Compound & Case & Theory & Remark & +2/0 trap level above the valence band edge of amorphous Al₂O₃ [eV] \\
\hline
O-vacancy defect near the interface of an amorphous Al₂O₃ film on amorphous SiO₂ & 3-coordinated site (all Al) in amorphous Al₂O₃, 2.1 Å away from interface 2 & DFT-r2SCAN & one site in one model; includes a wider rearrangement of the stack; not converged with the cell's size; a lower structure may be missing; the same calculation in HSE06 missed its lab check & 2.27 \\